Simulation summary

a-Hf20.5La8.3Sr4Si3.2O64 by r2SCAN with HSE06's shift (remark: a learned potential made the glass) → theoretical Tauc band gap 5.57 eV, n(633 nm) 1.976
a-Hf18.4Al8.7Zr7.7O65.2 by r2SCAN meta-GGA (remark: a learned potential made the glass) → static dielectric constant 17.7
a-Hf24.9Y7.8Sr2.8O64.4 by r2SCAN meta-GGA (remark: a learned potential made the glass) → static dielectric constant 19.6
a-Hf19.3Si9Ti5O66.7 by r2SCAN+rVV10 (remark: a learned potential made the glass) → density 6.607 g/cm3, elastic modulus (E) 113 GPa, cation coordination number (mean) 5.54, mean nearest-neighbour bond distance 1.988 Å, formation energy per atom (E_form) -3.43 eV per atom
a-In19.2Zn13.1Si5.3Sn3.3O59.1 by r2SCAN meta-GGA (remark: a learned potential made the glass) → static dielectric constant 13.9
a-Sn15.4Ga10Zn8.1Al5O61.5 by r2SCAN with HSE06's shift (remark: a learned potential made the glass) → n(633 nm) 1.968
CoAlNiB metallic glass (atomic ratio Co:Al:Ni:B = 50:16:15:19) by r2SCAN meta-GGA (remark: a learned potential made the glass) → density 7.235 g/cm3, ⟨CN⟩ 12.0, mean nearest-neighbour bond distance 2.437 Å, formation energy per atom (E_form) -0.117 eV per atom
a-Hf24Ti6.7Zr2.7O66.7 by r2SCAN with HSE06's shift (remark: a learned potential made the glass) → theoretical Tauc band gap 4.33 eV, n(633 nm) 2.182